DFT results

Formula & Symmetry & Method & Remark & Result \\
\hline
Rb5H4Cl & Immm & r²SCAN+rVV10 & - & volume 28.7 Å³/atom \\
HfRuIr6 & P4/mmm & r2SCAN & - & volume 14.7 Å³/atom \\
Nb4Ru5Zn & P4/mmm & r2SCAN & - & density of states at the Fermi energy 0.82 per eV per atom \\
HfRuIrZn & Pmmm & r2SCAN & - & enthalpy of formation -0.60 eV per atom \\
Rh6Zn5Si & Immm & r2SCAN & - & avg. Bader charge (Rh) -0.54 e; avg. Bader charge (Zn) 0.48 e; avg. Bader charge (Si) 0.87 e \\
Pd3PtSb & C2/m & r2SCAN & - & Sb 5p electron count per atom (filled states) 3.1; occupied Sb 5p band center relative to the Fermi level -4.78 eV \\
La3Cu2Au4 & C2/m & r2SCAN & - & absorptive part of the interband relative permittivity at 3 eV 7.1; absorptive part of the interband relative permittivity at 5 eV 6.7 \\
LiPmS2 & R-3m & r²SCAN shifted to the HSE06 gap & - & RI at 589 nm (polarization ⊥ c) 2.52; n_c(589 nm) 2.40 \\
NiSbBO5 & C2/c & r²SCAN+U & - & avg. spin mag. moment per Ni (own + induced) 2 μB \\
Ba2Au6GaSi2 & R-3m & r2SCAN & - & density of states at the Fermi energy 0.35 per eV per atom \\
RaCeMn2O5 & P4/mmm & r²SCAN+U & - & density of states at the Fermi energy 0.36 per eV per atom \\
Mg6RhAu2 & P-3m1 & r2SCAN & - & orbital-resolved DOS at E_F for Rh 4d (eV⁻¹ per Rh atom) 0.60; orbital-resolved DOS at E_F for Au 5d (eV⁻¹ per Au atom) 0.060 \\
rubidium tetrachloroferrate(III) & Pnma & r²SCAN+U+rVV10 & - & D_calc 2.64 g/cm3 \\
CuCoF4 & Cmmm & r²SCAN+U & - & density of states effective mass for electrons 1.4 m0; effective DOS N_c (T = 300 K) 4.3e+19 cm⁻³; energy of the opposite-spin conduction band minimum above the CBM 2.56 eV; effective mass of holes 4.2 m0; DOS effective mass m*_DOS (holes) 6.6 m0; N_v at 300 K 4.2e+20 cm⁻³ \\
Ba2PtAgN & P4/mmm & r²SCAN+rVV10 & - & volume 25.3 Å³/atom \\
C5H9Br3O2 & P21/m & r²SCAN+rVV10 & - & electron effective mass m* 2.10 m0 \\
ZrMn3 & P1 & r2SCAN & - & ħω_p 0.95 eV; RMS Fermi velocity 0.85 ×10⁵ m/s; interconnect figure of merit ρλ 50.6 ×10⁻¹⁶ Ω m²; plasma frequency along the direction where it is lowest 0.85 eV; maximum plasma frequency 1.09 eV; ρλ along the most favorable axis 39.5 ×10⁻¹⁶ Ω m² \\
ScMg2Au6 & C2/c & r2SCAN & - & ρλ product along the least favorable axis 22.8 ×10⁻¹⁶ Ω m² \\
CrFe14Ga & Cmmm & r2SCAN & - & V_zz(Cr) 1.61 ×10²¹ V/m²; (V_xx − V_yy)/V_zz at the Cr site 0.92; abs(C_Q) for Cr 5.85 MHz; highest Cr NQR frequency 3.31 MHz; V_zz(Ga) 1.72 ×10²¹ V/m²; (V_xx − V_yy)/V_zz at the Ga site 0.88 \\
YNiGa2Al2 & Cmcm & r2SCAN & - & reflectance (λ = 450 nm) 59 %; reflectance (λ = 550 nm) 56 %; reflectance (λ = 633 nm) 58 %; reflectance (λ = 650 nm) 59 % \\
KHg & P-1 & r2SCAN & - & L* value 75; a* coordinate in CIELAB color space 3; CIE 1976 b* coordinate 61; CIELAB chroma 61 \\
NiS6F2 & C2/m & r²SCAN+rVV10 & - & hole effective mass along a direction 3° from [10−1] 0.83 m0; hole mass 20° off the ab-plane normal 2.0 m0; m*_h,b 4.3 m0 \\
Zr3Cu2Al7 & R-3m & r2SCAN & - & distance between the nearest copper and aluminum atoms 2.47 angstrom; shortest Al–Al distance 2.60 angstrom; distance between the nearest zirconium and copper atoms 3.05 angstrom; distance between the nearest zirconium and aluminum atoms 3.06 angstrom \\
Tl2YNpCl8 & P2/m & r²SCAN+rVV10 & - & electron effective mass m* 27.00 m0 \\
Ba2PdPtZn6 & Fm-3m & r2SCAN & - & ħω_p 2.81 eV; RMS Fermi velocity 4.29 ×10⁵ m/s; interconnect figure of merit ρλ 32.2 ×10⁻¹⁶ Ω m² \\
Sc3Pd2Ge4 & C2/m & r2SCAN & - & distance between the nearest palladium and germanium atoms 2.46 angstrom; distance between the nearest scandium and germanium atoms 2.76 angstrom \\
BaYPd4In2 & P-6m2 & r2SCAN & metallic, and in good metals electrons carry most of the heat & bulk/shear modulus ratio 2.66; speed of sound (longitudinal) 3.62 km/s; transverse sound velocity 1.81 km/s; average sound velocity 2.03 km/s; Debye characteristic temperature 213 K; κ_min 0.50 W/m-K \\
Co2Ni & I4/mmm & r2SCAN & - & magnetization 1.61 T; Fermi-level spin polarization -64 % \\
Mn3Ti3Sn2O16 & Cm & r²SCAN+U & - & C44 44.2 GPa; C55 51.4 GPa; C66 84.9 GPa; C15 -1.5 GPa; C25 -4.4 GPa; C35 -2.3 GPa \\
MgNiSnO4 & Imma & HSE06 & - & theoretical minimum direct band gap 3.16 eV; theoretical E_g (with SOC) 3.16 eV \\
Zn4Ga3 & Immm & r2SCAN & - & absorptive part of the interband relative permittivity at 0.5 eV 84; absorptive part of the interband relative permittivity at 0.75 eV 50; absorptive part of the interband relative permittivity at 1 eV 40; absorptive part of the interband relative permittivity at 1.25 eV 25; absorptive part of the interband relative permittivity at 1.5 eV 26; absorptive part of the interband relative permittivity at 2 eV 22 \\
Mg3PdGa & Pmmn & r2SCAN & - & enthalpy of formation -0.39 eV per atom \\